Compound & Symmetry & Theory & Lowest q = 0 optical phonon frequency ν$_{opt}$ (minus sign if imaginary) [cm-1] \\
\hline
Ir2CoPt & P4mm & PET-OMat-S (machine-learned potential) & 86.79 \\
hexagonal SrAu$_2$In & P6$_3$/mmc, No. 194 & DFT-PBEsol & 47.58 \\
monoclinic Sc$_2$Te$_3$ & P2$_1$/m, No. 11 & DFT-PBEsol & 54.34 \\
orthorhombic Sc$_4$CP$_2$ & Pbam, No. 55 & DFT-PBEsol & 116.9 \\
orthorhombic Nb$_6$WMo$_5$ & Immm, No. 71 & PET-MAD-S 1.6 (machine-learned potential) & 106.7 \\
tetragonal Cu$_5$Al$_2$Si & I4/mmm, No. 139 & DFT-PBEsol & 114.6 \\
tetragonal Mn$_2$Fe$_2$PdNi$_3$ & P4/mmm, No. 123 & PET-OMat-S (machine-learned potential) & 76.29 \\
tetragonal ordered LaIn$_{0.5}$Ga$_{0.5}$ & P4/mmm, No. 123 & DFT-PBEsol & 76.28 \\
tetragonal BaSrRu$_2$O$_6$ & I$\bar{4}$2m, No. 121 & DFT-PBEsol & -35.58 \\
Mn2Fe5 & P-1 & PET-OMat-S (machine-learned potential) & 151.1 \\
YCuZn & P-62m & PET-MAD-S 1.6 (machine-learned potential) & 94.12 \\
Au2Ni3Sn2 & R-3m & MACE-MPA-0 (machine-learned potential) & 57.54 \\
NbWMo4 & Cmm2 & MACE-MPA-0 (machine-learned potential) & 64.64 \\
tetragonal Ag$_7$Cu & P4/mmm, No. 123 & PET-OMAD-S (machine-learned potential) & 48.19 \\
monoclinic MnAlB & C2/m, No. 12 & DFT-PBEsol & 263.4 \\
Ba2LaAu & P4mm & DFT-PBEsol & 32.57 \\
tetragonal FeCo$_2$Pt & I$\bar{4}$m2, No. 119 & EAM (force field) & 137.8 \\
rhombohedral Mg$_2$Sc$_2$Pt$_3$ & R$\bar{3}$m, No. 166 & DFT-PBEsol & 68.10 \\
rhombohedral Sc$_4$Ir$_3$ & R$\bar{3}$m, No. 166 & PET-OMat-S (machine-learned potential) & 82.43 \\
Li2ThBr6 & P-31m, no. 162 & rVV10 & 42.11 \\
Sc4IrCu2Al & R-3m & PET-MAD-S 1.6 (machine-learned potential) & 68.67 \\
Cu2TeSe3 & Cc & DFT-PBEsol & 35.08 \\
cubic LaYAgAl & F$\bar{4}$3m, No. 216 & PET-OMAD-S (machine-learned potential) & 73.61 \\
monoclinic LaAuO$_3$ & P2$_1$/m, No. 11 & DFT-PBEsol & 99.29 \\
tetragonal La$_2$NTe & P4/nmm, No. 129 & MACE-MPA-0 (machine-learned potential) & 42.59 \\
monoclinic LaIn$_3$Bi$_2$ & C2/c, No. 15 & DFT-PBEsol & 13.96 \\
La2NiGaSi2 & Imm2 & DFT-PBEsol & 74.85 \\
Ba4BiI5 & Immm & DFT-PBEsol & 14.55 \\
CsLiCdO2 & P-1 & SevenNet-l3i5 (machine-learned potential) & 39.69 \\
trigonal Ta$_3$W$_2$Mo & P3m1, No. 156 & DFT-PBEsol & 136.7 \\
monoclinic La$_4$Bi$_2$AsN$_2$ & C2/m, No. 12 & DFT-PBEsol & 33.93 \\
tetragonal Hf$_2$CoN$_2$ & I4/mmm, No. 139 & DFT (r2SCAN) & 128.7 \\